Relaxed structures from a DFT study of H2 adsorbed on Mo(110) precovered with 2.3 acac per nm²

They can include metastable forms and reference structures, such as a clean host or a free molecule. Learned potentials proposed many of the starting structures, and made any amorphous part.

A slab (C20H30Mo100O8), relaxed in rev-vdW-DF2 with the first 50 atoms held:
158
Lattice="13.6343 0 0 -4.5448 12.8545 0 0 0 25" pbc="T T F"
Mo 0 0 6
Mo 2.727 0 6
Mo 5.454 0 6
Mo 8.181 0 6
Mo 10.907 0 6
Mo -0.909 2.571 6
Mo 1.818 2.571 6
Mo 4.545 2.571 6
Mo 7.272 2.571 6
Mo 9.998 2.571 6
Mo -1.818 5.142 6
Mo 0.909 5.142 6
Mo 3.636 5.142 6
Mo 6.363 5.142 6
Mo 9.089 5.142 6
Mo -2.727 7.713 6
Mo 0 7.713 6
Mo 2.727 7.713 6
Mo 5.454 7.713 6
Mo 8.181 7.713 6
Mo -3.636 10.284 6
Mo -0.909 10.284 6
Mo 1.818 10.284 6
Mo 4.545 10.284 6
Mo 7.272 10.284 6
Mo 0.909 1.286 8.226
Mo 3.636 1.286 8.226
Mo 6.363 1.286 8.226
Mo 9.089 1.286 8.226
Mo 11.816 1.286 8.226
Mo 0 3.856 8.226
Mo 2.727 3.856 8.226
Mo 5.454 3.856 8.226
Mo 8.181 3.856 8.226
Mo 10.907 3.856 8.226
Mo -0.909 6.427 8.226
Mo 1.818 6.427 8.226
Mo 4.545 6.427 8.226
Mo 7.272 6.427 8.226
Mo 9.999 6.427 8.226
Mo -1.818 8.998 8.226
Mo 0.909 8.998 8.226
Mo 3.636 8.998 8.226
Mo 6.363 8.998 8.226
Mo 9.089 8.998 8.226
Mo -2.727 11.569 8.226
Mo 0 11.569 8.226
Mo 2.727 11.569 8.226
Mo 5.454 11.569 8.226
Mo 8.181 11.569 8.226
Mo 0.026 -0.001 10.445
Mo 5.481 0.028 10.424
Mo 8.193 0.01 10.41
Mo 9.089 5.139 10.444
Mo -1.809 5.154 10.413
Mo 0.919 5.153 10.442
Mo 6.371 5.155 10.406
Mo -0.012 7.714 10.436
Mo 5.455 7.686 10.41
Mo 10.894 7.713 10.424
Mo -3.605 10.314 10.428
Mo 2.765 0.004 10.459
Mo 10.018 2.548 10.492
Mo 1.801 2.556 10.468
Mo 4.515 2.584 10.498
Mo 7.281 2.577 10.455
Mo 12.714 2.561 10.496
Mo 3.627 5.119 10.504
Mo 2.728 7.707 10.479
Mo 8.155 7.726 10.48
Mo -0.903 10.289 10.485
Mo 1.799 10.297 10.469
Mo 4.538 10.283 10.463
Mo 7.269 10.27 10.479
Mo 6.356 12.836 10.458
Mo 6.421 1.285 12.539
Mo -0.916 6.441 12.545
Mo 0.902 1.178 12.61
Mo 8.132 3.914 12.576
Mo 1.724 6.388 12.639
Mo 10.031 6.395 12.574
Mo 3.644 8.938 12.564
Mo -1.832 8.975 12.621
Mo 9.134 8.98 12.6
Mo 5.387 11.54 12.606
Mo 8.167 11.488 12.649
Mo -2.738 11.574 12.645
Mo 2.733 11.569 12.641
Mo 11.839 1.178 12.682
Mo 9.1 1.298 12.659
Mo 3.688 1.37 12.664
Mo -0.055 3.844 12.663
Mo 2.621 3.829 12.705
Mo 5.574 3.89 12.679
Mo 10.869 3.968 12.691
Mo 4.536 6.376 12.663
Mo 7.314 6.455 12.656
Mo 0.859 8.948 12.668
Mo 6.195 8.929 12.703
Mo 0.047 11.674 12.704
O 2.38 9.904 14.045
O 10.523 1.781 14.22
O -0.359 1.517 14.257
O 3.571 2.805 14.304
O 2.458 5.326 14.285
O 7.148 7.881 14.285
O -2.223 10.334 14.312
O 6.011 10.417 14.265
C 0.147 10.358 14.478
C 8.357 8.529 14.631
C 1.502 10.936 14.558
C -1.097 11.111 14.639
C -0.26 2.865 14.684
C 10.731 3.094 14.701
C 4.768 3.445 14.696
C 3.704 5.864 14.683
H 0.078 9.245 14.71
C 8.37 9.99 14.688
C 7.264 10.947 14.658
C 12.103 3.583 14.763
C 4.789 4.897 14.788
H 9.25 10.364 15.223
H 5.758 1.638 15.344
H -1.459 4.512 15.337
H 5.652 5.273 15.347
H 9.3 6.725 15.346
H 8.716 3.334 15.423
H 2.838 7.658 15.518
H 1.654 2.557 15.638
H 3.105 11.902 15.647
H -2.324 12.563 15.641
H 6.373 12.655 15.631
C 5.537 2.65 15.723
C 9.147 7.769 15.67
C 0.689 3.039 15.846
C 9.751 3.487 15.774
C 3.583 6.894 15.784
H 10.13 8.233 15.831
C 2.074 11.553 15.814
C 7.151 11.903 15.822
C -1.375 12.029 15.806
H 4.549 7.397 15.943
H -0.589 12.784 15.927
H 6.489 3.137 15.969
H 0.883 4.106 16.025
H 9.87 4.545 16.044
H 8.101 12.435 15.976
H 1.472 12.412 16.135
H 8.596 7.752 16.63
H 2.082 10.807 16.63
H 4.94 2.552 16.651
H 9.905 2.87 16.681
H 3.275 6.413 16.731
H 6.898 11.35 16.745
H -1.457 11.446 16.743
H 0.252 2.597 16.761
H 6.95 5.401 18.15
H 6.491 5.006 18.594
